[DFT (r2SCAN)] Ti2CoNiPt2Al2 (P-4m2): states at the Fermi level = 0.45 per eV per atom
[DFT (r2SCAN)] GaCuTeS (Cc): band centre from the valence band top (filled shells, Te 5s) = -11.70 eV, electrons per atom (filled shells, Te 5p) = 4.4, band centre from the valence band top (filled shells, Te 5p) = -3.21 eV, electrons per atom (filled shells, S 3p) = 4.7, band centre from the valence band top (filled shells, S 3p) = -4.48 eV
[DFT (r2SCAN)] Ni4Mg8Ca (I4/mmm): formation energy = -0.07 eV/atom
[DFT (r2SCAN)] Zn4RuHf (F-43m): cohesive energy with spin-orbit coupling = 3.38 eV/atom
[DFT (r2SCAN)] Mg4PdAg3 (P4/mmm): unscreened plasma energy of free electrons = 7.75 eV, least unscreened plasma energy over polarisations = 6.98 eV, lowest plasmon = 7.81 eV, plasmonic quality −ε1/ε2 at 633 nm = 1.1, sunlight absorbed by an opaque piece = 17 %, daylight through a 10 nm film = 31 %
[DFT (r2SCAN)] AuBaSeF (Cmme): bulk modulus = 50 GPa
[DFT (r2SCAN)] AgCu3Hf2 (P4mm): formation energy = -0.07 eV/atom
[r2SCAN+rVV10 shifted to the HSE06 gap] In2Ba3As4 (C2/m): computed onset above band gap = 0.27 eV, onset of direct absorption at 10 per μm = 1.95 eV, direct absorption at 589 nm = 26 per μm, efficiency of an ideal solar cell 0.5 μm thick by direct absorption = 10.6 %
[hybrid DFT (HSE06)] C12H20AuF6N4Sb (P-1): computed band gap = 4.34 eV
[DFT (r2SCAN)] AuZr4Ge (P4/mcc): quadrupole coupling size (Ge) = 64.8 MHz, highest NQR line (Ge) = 10.8 MHz
[DFT (r2SCAN)] ErCmS3 (Cmcm): electron density of states mass = 0.60 m_e, effective density of conduction states at 300 K = 1.2e+19 per cm³, distance to the next conduction band of its spin = 0.63 eV, hole mass = 0.73 m_e, hole density of states mass = 0.87 m_e, effective density of valence states at 300 K = 2e+19 per cm³
[DFT (r2SCAN)] VTaSi (P-62m) (remark: metallic, and in good metals electrons carry most of the heat): bulk over shear modulus = 1.64, longitudinal sound speed = 6.19 km/s, transverse sound speed = 3.59 km/s, mean sound speed = 3.98 km/s, Debye temperature = 485 K, minimum lattice thermal conductivity = 1.2 W/(m K)
[DFT (r2SCAN)] Pd6FeTe (P4/mmm): elastic constant (C11) = 200 GPa, elastic constant (C12) = 141 GPa, elastic constant (C13) = 142 GPa, elastic constant (C33) = 185 GPa, elastic constant (C44) = 48.4 GPa, elastic constant (C66) = 64.2 GPa
[DFT (r2SCAN)] V2O11Se3 (P21/c): hole mass (along b) = 4.3 m_e, hole mass (at 2° from c) = 10 m_e, hole mass (at 2° from the normal to the bc plane) = 25 m_e
[r2SCAN+rVV10] C9H9FN2O (P-1): shear modulus = 7.5 GPa, Young's modulus = 19.5 GPa, Poisson ratio = 0.29, density = 1.51 g/cm³, hydrostatic bulk modulus = 13.1 GPa, universal anisotropy index = 7.8
[r2SCAN shifted to the HSE06 gap] ZrHf2GeO8 (I-42m): refractive index at 589 nm (across c) = 2.11, refractive index at 589 nm (along c) = 2.05